Calculated properties

When trigonal Ga2CS [P3m1] is calculated with rSCAN (remark: doubtful: the cell isn't fully relaxed), the electron effective mass is 0.40 m_e.